Task: estimate the r2SCAN result for Zn3TeO6 in Ia-3.
Answer: calculated bandgap energy 1.6 eV

Experimentally, Bi2Se3 (tetradymite, R-3m) has a band gap of 0.27 eV (298 K).
Q: What does r2SCAN+rVV10 give for guanajuatite (dibismuth triselenide)?
A: The calculated minimum vertical gap between the valence and conduction bands is 1.27 eV.

Q: What does r2SCAN+rVV10 give for C₄H₂BN in R3m, #160?
A: The heat of formation is -0.4 eV atom⁻¹.

Q: What does HSE06 give for La₃SbO₇ in Cmcm, #63?
A: The calculated minimum vertical gap between the valence and conduction bands is 4.97 eV.

Experiment gives LaBO3 (high-temperature monoclinic, P21/m) a density of 5.12 g/cm³ (X-ray density).
Task: estimate the r2SCAN result for lanthanum orthoborate in P2₁/m, #11.
Answer: calculated density 4.93 g/cm³, energy relative to the most stable decomposition products 108 meV per atom and E_coh 6.96 eV atom⁻¹

Q: What does r2SCAN give for the (0001) surface of LiCrTe2 in P-3m1 (another cut) (remark: may be polar)?
A: The specific surface energy is 0.7 J/m².

In the lab, La2Pd2O5 (P42/m) shows a density of 7.555 g/cm³ (powder, X-ray).
Task: estimate the r2SCAN result for La2Pd2O5 in P42/m.
Answer: calculated density 7.48 g/cm³, energy relative to the most stable decomposition products -60 meV per atom and E_coh 5.76 eV atom⁻¹

Task: estimate the r2SCANh result for Ti15Sn4MoO40 in P1.
Answer: highest magnetic moment on any atom 1.01 μ_B and net magnetization 0.04 T